Computed values

amorphous SiO2 with 4.1 OH per nm², carrying the product of O-H* + RuCp2 → O-Ru(C5H5)* + CpH, reaction Ru(C5H5)* + H2 → RuH(C5H5)* + H* (with that H on an atom that held the fragment), 1.45 nm² cell, gas at 10 Pa by transition-state theory on HSE06-D3(BJ)//r²SCAN+rVV10 (remark: not checked against measurements; one patch of a glass that a learned potential made; the precursor's own reaction is doubtful; the product can fall back, so it assumes a further step that takes 1 s; the slab has a lower form) -> log10 of the net rate per site in s⁻¹ at 150 °C, for this reaction in the absence of competing ones -15.9, log10 of the net rate per site in s⁻¹ at 250 °C, for this reaction in the absence of competing ones -14.9, log10 of the net rate per site in s⁻¹ at 350 °C, for this reaction in the absence of competing ones -14.3, log10 of the net rate per site in s⁻¹ at 450 °C, for this reaction in the absence of competing ones -13.8
amorphous Si$_{3}$N$_{4}$ film surface with NH$_{2}$ and NH site densities of 4.3 and 4.3 nm⁻², respectively, reaction RuO4 → RuO4* (in which the surface's Si-N bond parts) at a full inhibitor layer of butylamine (bound by BuNH2 → C4H11N*; 1.7 per nm²), supercell area 1.16 nm², p$_{gas}$ = 10 Pa by transition-state theory on HSE06-D3(BJ)//r²SCAN+rVV10 (remark: not checked against measurements; from a constrained structure, not a true saddle; its edge-sharing tetrahedra may be unusually reactive; one patch of a glass that a learned potential made; the adsorbed precursor is ionized, so this holds only at about one per cell; the final products' energy is unknown; the slab has a lower form; with estimated vibrations) -> log10 of the net rate per site in s⁻¹ at 150 °C, for this reaction in the absence of competing ones -31.7, log10 of the net rate per site in s⁻¹ at 250 °C, for this reaction in the absence of competing ones -25.0, log10 of the net rate per site in s⁻¹ at 350 °C, for this reaction in the absence of competing ones -20.8